Computed values

cobalt (0001) surface with a quarter of its top-layer atoms replaced by molybdenum by RPBE (remark: the added element's arrangement is assumed) → surface d-band centre of Co, referenced to the Fermi energy -1.35 eV, surface d-band centre of Mo, referenced to the Fermi energy -0.69 eV